DFT results

Formula & Space group & Method & Transverse speed of sound in a polycrystal [km/s] & Elastic Debye temperature [K] \\
\hline
Ta2WPt & Ama2 & EAM (force field) & 2.092 & 269.6 \\
Co$_3$NiTa$_4$Ti$_8$ & I4/mmm, tetragonal & MACE-MPA-0 (machine-learned potential) & 1.890 & 256.3 \\
C$_4$Nb$_3$V$_3$ & Amm2, orthorhombic & PET-MAD-S 1.6 (machine-learned potential) & 3.407 & 516.3 \\
SrCd6Zn2Ag2 & Amm2 & PET-OMat-S (machine-learned potential) & 1.228 & 146.2 \\
Al$_4$P$_3$Sb & P-43m, cubic & PBEsol & 3.663 & 430.6 \\
Mg4La4Bi3SbO2 & Amm2 & MACE-MPA-0 (machine-learned potential) & 1.930 & 220.5 \\
Zr5Ti3Co2Ag6 & I4mm & EAM (force field) & 2.031 & 258.9 \\
Co$_3$Fe$_5$Pt$_2$ & P4/mmm, tetragonal & PBEsol & 2.828 & 411.5 \\
Cd$_5$SSe$_3$Te & Pm, monoclinic & Stillinger-Weber (force field) & 2.285 & 248.3 \\
NOZn$_2$Zr$_4$ & Amm2, orthorhombic & MACE-MPA-0 (machine-learned potential) & 3.244 & 429.8 \\
Al3GaNPAs2 & Cm & PBEsol & 3.600 & 451.6 \\
Zn3STeSe & Cc & PET-MAD-S 1.6 (machine-learned potential) & 2.366 & 274.8 \\